With HSE06 (relaxed in HSE06) + transition-state theory with r²SCAN prefactors, we obtain for interstitial H in amorphous In-Ga-Mg oxide (In:Ga:Mg = 1:1:1) (154-atom sample no. 2) (remark: a learned potential made the glass; the activation energy is too high, to judge by measurements on In-Ga-Zn oxides) a log10 D_eff [cm²/s] (T = 100 °C, EF = CBM, trapping at q = -1) of -15.0, a log10 D_eff [cm²/s] (T = 200 °C, EF = CBM, trapping at q = -1) of -12.4, a log10 D_eff [cm²/s] (T = 300 °C, EF = CBM, trapping at q = -1) of -10.8 and a log10 D_eff [cm²/s] (T = 400 °C, EF = CBM, trapping at q = -1) of -9.6.